| compound | case | theory | remark | VBM depth below vacuum [eV] |
|---|---|---|---|---|
| BSe | sheet, 2L, θ = 180°, Se-over-hollow registry | MS-B86bl | - | 5.49 |
| ordered AgBr0.5I0.5 | sheet, 2L, θ = 180°, I-over-hollow registry | HSE06@PBE | doubtful | 6.78 |